* ScIn3AlN5 (space group R3m): r²SCAN elastic constant C13 93.12 GPa, elastic constant C33 291.1 GPa, elastic constant C44 45.74 GPa, Poisson's ratio (Hill average) 0.332, longitudinal speed of sound in a polycrystal 6.356 km/s, transverse speed of sound in a polycrystal 3.185 km/s
* Rb2Na2Au2SbP (space group Pm): HSE06 calculated band gap 0.95 eV